DFT results

Ga2S3 in C2/m, No. 12 was studied in r²SCAN+rVV10, where its electron effective mass along b equals 0.24 m_e, its electron effective mass in a direction tilted 12 degrees from the a axis equals 0.26 m_e and its me* at 12° from the ab-plane normal equals 0.50 m_e. Within r²SCAN+rVV10, RbNaSe in P4/nmm is found to have an in-plane (ab) electron effective mass of 0.27 m_e and an electron effective mass along c of 0.26 m_e. C15H17NO3 in P21, No. 4 was studied in r²SCAN+rVV10, where its effective mass mn* for electrons 4° away from [101] equals 2.1 m_e, its effective mass mn* for electrons 3° away from [10−1] equals 4.8 m_e and its electron effective mass along b equals 5.4 m_e. Within r2SCAN meta-GGA, Sr2BiAlS5 in Cmc21 is found to have a me*[100] of 0.26 m_e, an electron effective mass along b of 2.7 m_e and an electron effective mass along c of 5.8 m_e. Within r²SCAN+rVV10, PuCaRbBr6 in P-31c, No. 163 is found to have an in-plane (ab) electron effective mass of 46 m_e. Within r2SCAN meta-GGA, Ta2Si2O8(SO4) in Cc is found to have an electron effective mass in a direction tilted 14 degrees from the a axis of 4.6 m_e, a me* at 14° from the ab-plane normal of 5.5 m_e and an electron effective mass along b of 10 m_e. C25H31O2Rh in P1 was studied in r²SCAN+rVV10, where its effective mass mn* for electrons 2° away from [01−1] equals 6.6 m_e. Within r²SCAN+U, MgTi11O20 in Cm is found to have a me*[100] of 1.8 m_e and an electron effective mass along b of 16 m_e. Sn2BeMgAs4 in I-4, No. 82 was studied in r²SCAN+rVV10, where its in-plane (ab) electron effective mass equals 0.17 m_e and its electron effective mass along c equals 0.29 m_e. K3BrF2 in Immm, No. 71 was studied in r²SCAN+rVV10, where its electron effective mass along b equals 0.43 m_e, its me*[100] equals 0.49 m_e and its electron effective mass along c equals 0.55 m_e. Within r2SCAN meta-GGA, BeSiO3 in Ibam is found to have an electron effective mass along b of 0.49 m_e, an electron effective mass along c of 0.51 m_e and a me*[100] of 0.56 m_e. Ba2AsAt in R-3m was studied in r²SCAN+rVV10, where its in-plane (ab) electron effective mass equals 0.43 m_e and its electron effective mass along c equals 0.48 m_e. Within r2SCAN meta-GGA, TlCsGeF6 in P312, No. 149 is found to have an in-plane (ab) electron effective mass of 1.8 m_e and an electron effective mass along c of 0.60 m_e. Within r²SCAN+U+rVV10, Ga2VI8 in C2/m is found to have an electron effective mass in a direction tilted 2 degrees from the a axis of 0.39 m_e, an electron effective mass along b of 0.52 m_e and a me* at 2° from the ab-plane normal of 3.0 m_e. Within r2SCAN meta-GGA, PuRb2O3 in C2/m, No. 12 is found to have a me*[100] of 5.4 m_e. CoAc2CaO6 in P21/c, No. 14 was studied in r²SCAN+U, where its electron effective mass along b equals 5.6 m_e and its electron mass 8° off the c-axis equals 31 m_e. Within r²SCAN+U, U2CmO6 in Cc is found to have an electron effective mass along b of 6.9 m_e and an electron effective mass along c of 40 m_e. Within r²SCAN+rVV10, C8H10Cl2O2Ru in P-1, No. 2 is found to have an effective mass mn* for electrons 9° away from [111] of 2.1 m_e and an electron effective mass in a direction tilted 23 degrees from the a axis of 5.2 m_e. Within r2SCAN meta-GGA, Ga2PoS4 in I4/m is found to have an in-plane (ab) electron effective mass of 0.40 m_e and an electron effective mass along c of 0.56 m_e. BaMg2MnH8 in P42/mmc was studied in r2SCAN meta-GGA, where its in-plane (ab) electron effective mass equals 2.0 m_e and its electron effective mass along c equals 3.5 m_e. Within r2SCAN meta-GGA, Li6Nb2O7 in P-1 is found to have an electron mass 25° off the c-axis of 0.72 m_e, an effective mass of electrons (39° from the normal to the a–c plane) of 1.3 m_e and an electron effective mass in a direction tilted 28 degrees from the a axis of 1.6 m_e. Within r²SCAN+rVV10, RhGaF6 in C2/m, No. 12 is found to have a conduction-band effective mass along the [10−1] axis of 2.0 m_e, a conduction-band effective mass along the [101] axis of 2.8 m_e and an electron effective mass along b of 28 m_e. Within r²SCAN+rVV10, SnS2 in Ibam, No. 72 is found to have an electron effective mass along c of 0.26 m_e, an electron effective mass along b of 0.38 m_e and a me*[100] of 0.52 m_e. TiY3Rb3S8 in R-3m, No. 166 was studied in r²SCAN+rVV10, where its in-plane (ab) electron effective mass equals 1.5 m_e and its electron effective mass along c equals 4.2 m_e.